Task: estimate the PET-MAD-S 1.6 (machine-learned potential) result for trigonal Cu6Hf2ZrAs6 in P-31m, No. 162.
Answer: volume 16.9 Å³/atom

Q: What does SevenNet-0 (machine-learned potential) give for rhombohedral Co5Cu3 in R-3m, No. 166 (remark: without LO-TO splitting)?
A: The top optical phonon is 264 cm-1.

Task: estimate the HSE06+D3 result for GeH4 in I-43m (at 1 GPa) (remark: doubtful).
Answer: hole mass (harmonic mean over directions) 0.954 m_e

Q: What does TASK give for orthorhombic RbTiPO5 in Pna21, No. 33 (external pressure of 2.5 GPa) (remark: doubtful)?
A: The hole mass (harmonic mean over directions) is 1.895 m_e.

Q: What does r²SCAN give for monoclinic YSc6InN8 in C2/m, No. 12 ((001) plane strained biaxially by +3%, remaining dimensions unchanged)?
A: The mean distance to the nearest neighbour is 2.272 Å, the shortest distance from In to its first shell of neighbours is 2.264 Å and the longest distance from In to its first shell of neighbours is 2.453 Å.

Q: What does r²SCAN-L give for tetragonal IrCo8 in I4/mmm, No. 139?
A: The net moment is 1.58 μB/atom.

Task: estimate the r²SCAN+D4 result for rhombohedral Li6UO6 in R-3m, No. 166 (biaxially strained by +2% in the (0001) plane).
Answer: energy relative to the unstrained cell 5.272 meV/atom and mean in-plane stress, positive in tension 3.630 GPa

Q: What does HSE06 give for trigonal Fr3RbK2Bi2 in P3m1, No. 156 (in the Cs3RbK2Bi2 lattice)?
A: The calculated smallest direct gap is 0.327 eV.

Task: estimate the r²SCAN+rVV10 result for monoclinic Ni2AuAgPb4 in P2/m, No. 10.
Answer: calculated band gap 0.00 eV

Q: What does PBEsol+DMFT give for infinite-layer GdNiO2 (external pressure of 8 GPa)?
A: The largest lasting moment of a d shell in the paramagnet is 0.681 μB, the largest instantaneous moment of a d shell is 1.073 μB and the mass enhancement of the quasiparticles is 7.280.

Task: estimate the r²SCAN result for monoclinic Ga6As3P2Sb in Cm, No. 8.
Answer: onset of strong absorption (10 per μm) 1.710 eV, reflectance at 589 nm 42.06 %, refractive index at 589 nm 4.378, extinction coefficient at 589 nm 1.141, refractive index at 193 nm 1.216 and extinction coefficient at 193 nm 2.591

Task: estimate the MACE-MPA-0 (machine-learned potential) result for Mo2AlC MAX phase in P63/mmc.
Answer: volume 13.3 Å³/atom

Q: What does MACE-MPA-0 (machine-learned potential) give for tetragonal Sn2ZrO4 in P42/mbc, No. 135?
A: The shear modulus (Hill average) is 15.33 GPa, the Young's modulus (Hill average) is 41.89 GPa, the elastic constant C11 is 55.65 GPa, the elastic constant C12 is 52.34 GPa, the elastic constant C13 is 32.16 GPa and the elastic constant C33 is 140.2 GPa.

Task: estimate the PBEsol+SOC result for Zr2IrCo in R-3m.
Answer: density of states within about 0.4 eV of the Fermi level 0.761 states/eV per atom, largest spin moment on one atom 1.120 μB and largest orbital moment on one atom, in size 0.061 μB

Task: estimate the HSE06+D3(BJ) result for NbI5 in P-1.
Answer: calculated band gap 1.35 eV
When NbI5 (phase not stated) is measured, the band gap is 1.0 eV.

Q: What does PBEsol give for rhombohedral TiIn2AlO6 in R3, No. 146 (biaxially strained by +2% in the (0001) plane)?
A: The density of states within about 0.2 eV of the Fermi level is 0.350 states/eV per atom, the spin polarisation near the Fermi level is 65.81 %, the largest spin moment on one atom is 0.465 μB, the energy relative to the unstrained cell is 9.033 meV/atom and the mean in-plane stress, positive in tension is 6.970 GPa.

Task: estimate the r²SCAN result for orthorhombic InAl3PAs3 in Pmm2, No. 25 (-0.8% strain applied along the [001] axis).
Answer: calculated smallest direct gap 1.661 eV

Q: What does r²SCAN give for Ru3Cu2 in R-3m?
A: The energy of formation is 0.25 eV/atom.

Task: estimate the r²SCAN result for monoclinic Li2NiBr5 in Cm, No. 8 (biaxially strained by -1.6% in the (010) plane).
Answer: net moment 0.00 μB/atom

Task: estimate the r²SCAN result for MnGaAl in P42/mmc.
Answer: transverse speed of sound in a polycrystal 3.538 km/s and elastic Debye temperature 460.6 K

Q: What does BEEF-vdW give for triclinic SnCdGe2As4 in P1, No. 1 (remark: doubtful: it includes the strain energy of another functional's geometry)?
A: The energy of formation is 0.04 eV/atom.

Q: What does r²SCAN give for NiCu6 in C2/m (+1.5% uniaxial strain along [010])?
A: The longest distance from Ni to its first shell of neighbours is 2.555 Å and the mean transverse strain is -0.544 %.

Task: estimate the M11 result for monoclinic LiCuAl2Se2S2 in C2, No. 5.
Answer: calculated band gap 7.99 eV

Task: estimate the MACE-MPA-0 (machine-learned potential) result for rhombohedral B5PAs3Sb in R3m, No. 160.
Answer: volume 14.3 Å³/atom